Computed values

Formula; Space group; System; Method; Remark; Result
rhombohedral LiNbO3; R3c; nickel-for-lithium substitution (NiLi), with the pure elements as reservoirs; r2SCAN with HSE06 band edges; not checked against measurements; "formation energy with Fermi level in mid gap 1.63 eV; most stable charge with Fermi level in mid gap 1 e"
cubic ZnTe; F-43m; interstitial oxygen atom (O_i), with the pure elements as reservoirs; HSE06 hybrid DFT; "a lower state may be missing; not checked against measurements"; "formation energy with Fermi level in mid gap 0.00 eV; most stable charge with Fermi level in mid gap 0.00 e; formation energy with Fermi level at valence band top (charge 0) 0.00 eV; formation energy with Fermi level at valence band top (charge -2) 2.58 eV"
MgO; Fm-3m; Au on Mg's site, with the pure elements as reservoirs; r2SCAN with HSE06 band edges; not checked against measurements; "formation energy with Fermi level in mid gap 8.40 eV; most stable charge with Fermi level in mid gap 0.00 e"
zincblende BP; -; aluminum-for-boron substitution (AlB), with the pure elements as reservoirs; r2SCAN with HSE06 band edges; not checked against measurements; "formation energy with Fermi level in mid gap 2.08 eV; most stable charge with Fermi level in mid gap 0.00 e"
β-SiC; -; boron-for-silicon substitution (BSi), with the pure elements as reservoirs; r2SCAN with HSE06 band edges; not checked against measurements; "formation energy with Fermi level in mid gap 2.35 eV; most stable charge with Fermi level in mid gap -1 e"
cubic BAs; F-43m; Si on B's site, with the pure elements as reservoirs; HSE06 hybrid DFT; not checked against measurements; "formation energy with Fermi level in mid gap 1.63 eV; most stable charge with Fermi level in mid gap 1 e; formation energy with Fermi level at valence band top (charge +1) 0.71 eV"
beta-Si3N4; P63/m; interstitial Mn, with the pure elements as reservoirs; rev-vdW-DF2 with HSE06 band edges; "a lower state may be missing; not checked against measurements"; "formation energy with Fermi level in mid gap 3.72 eV; most stable charge with Fermi level in mid gap 1 e"
wurtzite AlN; -; erbium-for-aluminum substitution (ErAl), with the pure elements as reservoirs; r2SCAN with HSE06 band edges; "not converged with the cell's size; the guest's 4f shell is frozen; not checked against measurements"; "formation energy with Fermi level in mid gap 1.30 eV; most stable charge with Fermi level in mid gap 0.00 e"
wurtzite CdSe; P63mc; Cr on Cd's site, with the pure elements as reservoirs; rev-vdW-DF2 with HSE06 band edges; not checked against measurements; "formation energy with Fermi level in mid gap 1.15 eV; most stable charge with Fermi level in mid gap 1 e"
zinc-blende InSb; F-43m; As on Sb's site, with the pure elements as reservoirs; r2SCAN+rVV10 with HSE06 band edges; "an unsure finite-size correction; not checked against measurements"; "formation energy with Fermi level in mid gap -0.18 eV; most stable charge with Fermi level in mid gap 0.00 e"
CuAu-I Ga0.5Al0.5As; -; interstitial sodium atom (Na_i), an ordered alloy, with the pure elements as reservoirs; r2SCAN with HSE06 band edges; "a lower state may be missing; not checked against measurements"; "formation energy with Fermi level in mid gap 0.73 eV; most stable charge with Fermi level in mid gap 1 e"
GeSi3; P-4m2; B on Ge's site, an ordered alloy, with the pure elements as reservoirs; r2SCAN with HSE06 band edges; not checked against measurements; "formation energy with Fermi level in mid gap 0.62 eV; most stable charge with Fermi level in mid gap -1 e"
monoclinic ZrO2; P2_1/c; interstitial boron atom (B_i), with the pure elements as reservoirs; HSE06 hybrid DFT; "a lower state may be missing; not checked against measurements"; "formation energy with Fermi level in mid gap -1.02 eV; most stable charge with Fermi level in mid gap 3 e; formation energy with Fermi level at valence band top (charge +3) -8.92 eV; formation energy with Fermi level at valence band top (charge +1) -0.88 eV; formation energy with Fermi level at valence band top (charge -1) 8.72 eV"
diamond-cubic Ge; Fd-3m; Be on Ge's site, with the pure elements as reservoirs; HSE06 hybrid DFT; "an unsure finite-size correction; not checked against measurements"; "formation energy with Fermi level in mid gap 0.66 eV; most stable charge with Fermi level in mid gap -2 e; formation energy with Fermi level at valence band top (charge -2) 1.42 eV"
monoclinic ordered Sc0.125Al0.875N; Cm; chlorine-for-nitrogen substitution (ClN), an ordered alloy, on the 2a site with 4 Al neighbours at a mean 1.94 Å, with the pure elements as reservoirs; rev-vdW-DF2 with HSE06 band edges; "not converged with the cell's size; not checked against measurements"; "formation energy with Fermi level in mid gap 2.25 eV; most stable charge with Fermi level in mid gap 2 e"
zincblende ZnSe; -; chromium-for-zinc substitution (CrZn), with the pure elements as reservoirs; rev-vdW-DF2 with HSE06 band edges; not checked against measurements; "formation energy with Fermi level in mid gap 1.67 eV; most stable charge with Fermi level in mid gap 0.00 e"
zincblende InP; F-43m; arsenic-for-indium substitution (AsIn), with the pure elements as reservoirs; HSE06 hybrid DFT; not checked against measurements; "formation energy with Fermi level in mid gap 2.21 eV; most stable charge with Fermi level in mid gap 1 e; formation energy with Fermi level at valence band top (charge +2) 0.90 eV; formation energy with Fermi level at valence band top (charge +1) 1.50 eV; formation energy with Fermi level at valence band top (charge 0) 2.40 eV"
rhombohedral ZnInGaO4; R3m; yttrium-for-indium substitution (YIn), with the pure elements as reservoirs; rev-vdW-DF2 with HSE06 band edges; not checked against measurements; "formation energy with Fermi level in mid gap -4.67 eV; most stable charge with Fermi level in mid gap 0.00 e"
rutile TiO2; P42/mnm; interstitial Li, with the pure elements as reservoirs; rev-vdW-DF2 with HSE06 band edges; "a lower state may be missing; not checked against measurements"; "formation energy with Fermi level in mid gap -2.48 eV; most stable charge with Fermi level in mid gap 1 e"
alpha-Al2O3; -; fluorine-for-oxygen substitution (FO), with the pure elements as reservoirs; r2SCAN with HSE06 band edges; not checked against measurements; "formation energy with Fermi level in mid gap 0.54 eV; most stable charge with Fermi level in mid gap 1 e"
2H-WSe2; -; carbon-for-selenium substitution (CSe), with the pure elements as reservoirs; HSE06 hybrid DFT; not checked against measurements; "formation energy with Fermi level in mid gap 3.26 eV; most stable charge with Fermi level in mid gap 0.00 e; formation energy with Fermi level at valence band top (charge 0) 3.26 eV; formation energy with Fermi level at valence band top (charge -1) 4.06 eV"
2H-WS2; P63/mmc; Na on W's site, with the pure elements as reservoirs; rev-vdW-DF2 with HSE06 band edges; not checked against measurements; "formation energy with Fermi level in mid gap 4.62 eV; most stable charge with Fermi level in mid gap -1 e"
1T-HfS2; P-3m1; interstitial F, with the pure elements as reservoirs; HSE06 hybrid DFT; "a lower state may be missing; not checked against measurements"; "formation energy with Fermi level in mid gap -1.80 eV; most stable charge with Fermi level in mid gap -1 e; formation energy with Fermi level at valence band top (charge +1) -2.16 eV; formation energy with Fermi level at valence band top (charge -1) -0.89 eV"
wurtzite GaN; P63mc; interstitial Pd, with the pure elements as reservoirs; r2SCAN with HSE06 band edges; "a lower state may be missing; not checked against measurements"; "formation energy with Fermi level in mid gap 6.22 eV; most stable charge with Fermi level in mid gap 0.00 e"
wurtzite InN; P6_3mc; germanium-for-indium substitution (GeIn), with the pure elements as reservoirs; rev-vdW-DF2 with HSE06 band edges; "an unsure finite-size correction; not checked against measurements"; "formation energy with Fermi level in mid gap -1.65 eV; most stable charge with Fermi level in mid gap 1 e"
tetragonal PbTiO3; P4mm; Hf on Pb's site, with the pure elements as reservoirs; rev-vdW-DF2 with HSE06 band edges; not checked against measurements; "formation energy with Fermi level in mid gap -4.99 eV; most stable charge with Fermi level in mid gap 2 e"
β-Ga2O3; -; germanium-for-gallium substitution (GeGa), on the 4i site with 4 O neighbours at a mean 1.85 Å, with the pure elements as reservoirs; r2SCAN with HSE06 band edges; not checked against measurements; "formation energy with Fermi level in mid gap 0.10 eV; most stable charge with Fermi level in mid gap 1 e"
tetragonal perovskite BaTiO3; -; molybdenum-for-barium substitution (MoBa), with the pure elements as reservoirs; r2SCAN with HSE06 band edges; "the perfect host is probably unstable at 0 K; not checked against measurements"; "formation energy with Fermi level in mid gap 3.18 eV; most stable charge with Fermi level in mid gap 4 e"
monoclinic Al7BN8; Cm; phosphorus-for-aluminum substitution (PAl), an ordered alloy, on the 4b site with 4 N neighbours at a mean 1.88 Å, with the pure elements as reservoirs; HSE06 hybrid DFT; "a lower state may be missing; not checked against measurements"; "formation energy with Fermi level in mid gap 1.90 eV; most stable charge with Fermi level in mid gap 2 e; formation energy with Fermi level at valence band top (charge +2) -3.16 eV"
ferroelectric LiTaO3; R3c; antimony-for-lithium substitution (SbLi), with the pure elements as reservoirs; HSE06 hybrid DFT; not checked against measurements; "formation energy with Fermi level in mid gap 2.18 eV; most stable charge with Fermi level in mid gap 4 e; formation energy with Fermi level at valence band top (charge +4) -8.79 eV; formation energy with Fermi level at valence band top (charge +2) -2.26 eV"
h-BN; P6_3/mmc; interstitial oxygen atom (O_i), with the pure elements as reservoirs; rev-vdW-DF2 with HSE06 band edges; "a lower state may be missing; not checked against measurements"; "formation energy with Fermi level in mid gap 0.90 eV; most stable charge with Fermi level in mid gap -2 e"
cubic AlSb; -; interstitial oxygen atom (O_i), with the pure elements as reservoirs; r2SCAN+rVV10 with HSE06 band edges; "a lower state may be missing; not checked against measurements"; "formation energy with Fermi level in mid gap -2.41 eV; most stable charge with Fermi level in mid gap -2 e"